orthorhombic Sr<sub>3</sub>PtAl<sub>2</sub>InSb<sub>2</sub> [No. 38] by PET-OMAD-S (machine-learned potential) => formation enthalpy -0.74 eV per atom
TaIr [Cmcm] by OFR2 => formation enthalpy -0.59 eV per atom